DFT results

[r²SCAN] ThPa3Co4Sn4 (P-43m): electrical resistivity at 300 K = 221.0 μΩ·cm